Calculations on ordered LiAl0.5In0.5Se2 [I-4] with PET-OMAD-S (machine-learned potential) yield a volume per atom of 24 Å^3/atom.